At the r2SCAN level, cleavage along a (111) plane doped with Ge at Ag sites in Ag (Fm-3m) (3.42 Ge per nm² or 1 per 4 primitive cells of the plane, neutral cell, cut between atomic planes 2.37 Å apart) (remark: this method missed its lab check) shows a change in relaxed work of separation per Ge atom (bulk-to-surface segregation energy, negative if embrittling) of -0.37 eV and a relative change in relaxed W_sep vs. the pure crystal of -10.9 %.